Calculated properties

With r²SCAN ΔSCF on r²SCAN+rVV10 geometries, we obtain for a Ru atom (in C8H10ORu; bonded to 7 C, and to 3 Ru of the surface) of reacted RuCpEt(CO)2 (split into C8H10ORu (on Ru) and CO (on Ru)) on adsorbate-free Ru (0001) facet (surface concentration Γ = 0.99 nm⁻²) (remark: its lab check passed, but had no case like this; other products may be lower; less sure for a transition metal in a compound) a core-level Ru 3d5/2 binding energy (from the Fermi level, calibrated to one measured line) of 280.34 eV, a core-level Ru 3d5/2 binding-energy shift (relative to the substrate's own line) of 0.35 eV, an initial-state part of the Ru 3d5/2 shift (relative to the substrate's own line) of 0.07 eV and a final-state (screening) part of the Ru 3d5/2 shift (relative to the substrate's own line) of 0.28 eV.
Calculations on a surface Ru atom (bonded to 6 Al and 4 Ru, and to N and Al of the adsorbate; 0.2 Å above the adsorbate-free surface's top heavy atom; one of 2 alike) beside intact adsorbed Al(NMe2)3 on clean RuAl(110) slab (surface concentration Γ = 1.00 nm⁻²) with PBEsol ΔSCF on r²SCAN+rVV10 geometries (remark: its lab check passed, but had no case like this; its calibration, in a metal, may not carry over) yield a core-level Ru 3d5/2 binding energy (from the Fermi level, calibrated to one measured line) of 278.95 eV.